Calculated properties

PBEsol on r2SCAN geometries predicts that the mean line of the regular Pt atoms inside the electrode in a stack of amorphous SiO$_2$ sandwiched between two Pt(111) electrodes (remark: one small model of the interface; the stack has a lower, rebuilt form) has a standard deviation of the initial-state Pt 4f core-level shift across atoms of 0.04 eV.